Simulation summary

compound  symmetry  system  functional  wavenumber of the lowest-lying optical phonon at the Brillouin zone centre (negative if imaginary) [cm-1]
orthorhombic Mg4YSc3Ir2  Amm2  -2.25% biaxial (010) strain at constant perpendicular cell length  GGA-PBEsol  98.37
RuCu2Al3  P-3m1  -  PET-MAD-S 1.6 (machine-learned potential)  123.1